Computed values

| Formula | Symmetry | System | Theory | Highest spin moment of any atom [Bohr magnetons] |
|---|---|---|---|---|
| CoMgO2 | Pmn21, No. 31 | under biaxial strain of +2% in the (010) plane, other dimensions fixed | AM05 | 2.498 |